Computed values

We ran r²SCAN on B11 AgZr(100) surface [P4/nmm, No. 129] (outermost layer half a plane of AgZr, subsurface AgZr) and found that its E$_{surf}$ is 1.85 J/m2.